## gaseous OsH, name: osmium monohydride
G0W0@ωB97X-D3(BJ)//ωB97X-D3(BJ) results
remark: not checked against measurements
binding energy of occupied level 7, counted from the highest, with levels of like energy grouped: 12.8 eV